Computed values

When the Ca-Sc-Pd-Pt compound CaSc2PdPt in Cmcm is calculated with DFT-PBEsol (remark: without LO-TO splitting), the maximum zone-center phonon frequency (no LO-TO splitting) is 304 cm-1.
When Ga4AlN4As in I-4m2 (at 10 GPa) is calculated with r²SCAN-L, the volume is 12 Å^3/atom.
We ran DFT-r2SCAN on Ca2Zn3Se4Te in R3m and found that its volume is 28 Å^3/atom.
When the Hf-Zr-Rh compound Hf2ZrRh in P4/mmm is calculated with DFT (LDA), the DOS near E_F (about ±0.2 eV) is 0.855 states/eV per atom.